Simulation summary

rev-vdW-DF2//r²SCAN+rVV10 predicts that the reaction PCl3(g) → PCl2* + Cl* (dissociative adsorption) at two bonded surface atoms (bare Ge and bare Ge) on otherwise H-covered Ge(110) (1.36 nm² cell) (remark: r2SCAN+rVV10 missed its lab check on barriers; a lower path may exist) has an activation barrier (from the adsorbed state) of 0.35 eV, a transition-state energy (relative to the separated reactants) of -0.06 eV, a reverse barrier of 1.81 eV and an overall barrier (largest rise from any state to a later one) of 0.35 eV.
r²SCAN+rVV10//rev-vdW-DF2 gives the reaction tmeda* → CH3N(CH2)CH2CH2N(CH3)CH3* + H* on Al-terminated Ni2Al3(10-11) (tmeda: tetramethylethylenediamine) (remark: not checked against measurements) a reaction energy (each species adsorbed separately) of -0.56 eV.
HISS gives C on O's site with added H near the interface of amorphous HfO2 on amorphous InGaZnO4 (3.7 Å into the amorphous InGaZnO4 from interface 2) (remark: one site in one model; the glass itself may hold the carrier; the passivant doesn't stay bonded at the defect; includes a wider rearrangement of the stack; its depth differs with its charge; the same calculation in HSE06 missed its lab check) a transition level above valence band of amorphous InGaZnO4 (+7/+5) of 3.11 eV.
r²SCAN+rVV10 predicts that monoclinic (P21/c) HfO2 with La on 6.25% of the cation sites and compensating vacancies on 1.56% of the O sites (clamped to the polar phase's (001) plane at 0% biaxial strain, in its own lowest orientation, one quasi-random Hf30La2O63 cell) has a monoclinic angle of 98.2 degrees, a volume per cation site of 34.56 Å³ and a mean in-plane stress (positive if tensile) of -0.8 GPa.
ωB97X-D3(BJ) predicts that the gas-phase protolysis Rh(acac)(cod) + (CH3)2NNH2 → Rh(CH3N(CH3)NH)(cod) + Hacac (Hacac: acetylacetone (enol), acac: acetylacetonate, cod: 1,5-cyclooctadiene) has an activation entropy at 298 K and 1 bar (from separated reactants, singlet path) of -195.5 J/(mol K) and a zero-point contribution to the activation enthalpy (from separated reactants, singlet path) of 0.3 kJ/mol.
harmonic transition-state theory on rev-vdW-DF2 gives acetylacetonate release RhO(acac)* → RhO* + acac* on rhodium (100) (acac: acetylacetonate) (remark: this method missed its lab check on barriers) a log10 of the forward rate constant in s⁻¹ (200 °C) of 5.4, a log10 of the forward rate constant in s⁻¹ (300 °C) of 6.7, a log10 of the forward rate constant in s⁻¹ (400 °C) of 7.6 and a log10 of the backward rate constant in s⁻¹ (300 °C, per site at unit coverages) of 9.0.
rev-vdW-DF2 gives the band of the O-H stretch of OH bonded to Hf and Si (one mode per cell) at the reacting site after the step O-Hf(NEtMe)(OH)2* + H2O → O-Hf(OH)3* + HNEtMe (earlier: Hf(NEtMe)4 binds at O-H and loses NEtMe as HNEtMe, then H2O replaces the grafted group's NEtMe with OH, releasing HNEtMe (twice)) on (101) surface of α-cristobalite SiO₂ with 4.9 Q³ silanols/nm² (1.6 nm² supercell) (remark: not checked against measurements; the product may have lower forms) an infrared intensity (per cell, field normal to the surface) of 13 km/mol.
optB88-vdW//rev-vdW-DF2 gives the decomposition of CH₃CCH₂* into CH₂CCH₂* and H* over the Mo/Si-terminated (110) facet of MoSi₂ in its tetragonal phase (remark: not checked against measurements) a reaction energy (each species adsorbed separately) of 0.00 eV.